Calculated properties

Within r²SCAN+rVV10, a free-standing (100) slab of monoclinic (P21/c) Hf0.5Zr0.5O2 with 6 cation layers (Hf and Zr occupying alternate planes, -1.5% equibiaxial strain, adsorbate-free) (remark: not checked against measurements) is found to have a longitudinal in-plane stress along the cell's 5.13 Å side in an equally strained bulk crystal (tension taken as positive) of -7.21 GPa, a bulk stress σyy at the same strain (y in-plane and perpendicular to the 5.13 Å cell edge, tension positive) of -4.58 GPa, a magnitude of the in-plane shearing stress parallel to the cell's 5.13 Å side in a bulk crystal under identical strain of 0.02 GPa, a diagonal component of the surface stress tensor along the 5.13 Å cell edge (tension positive) of 1.57 N/m, a surface stress perpendicular to the 5.13 Å cell edge (tensile positive) of -0.86 N/m and a shear surface stress abs(f12) (axis 1 along the 5.13 Å lattice vector) of 0.00 N/m.
a free-standing (110) slab of monoclinic (P21/c) ZrO2 with 8 cation layers (under -3% biaxial strain, clean surfaces) was studied in r²SCAN+rVV10 (remark: not checked against measurements), where its longitudinal in-plane stress along the cell's 5.13 Å side in an equally strained bulk crystal (tension taken as positive) equals -7.01 GPa, its bulk stress σyy at the same strain (y in-plane and perpendicular to the 5.13 Å cell edge, tension positive) equals -13.47 GPa, its magnitude of the in-plane shearing stress parallel to the cell's 5.13 Å side in a bulk crystal under identical strain equals 0.85 GPa, its diagonal component of the surface stress tensor along the 5.13 Å cell edge (tension positive) equals -4.12 N/m, its surface stress perpendicular to the 5.13 Å cell edge (tensile positive) equals 0.49 N/m and its shear surface stress abs(f12) (axis 1 along the 5.13 Å lattice vector) equals 0.71 N/m.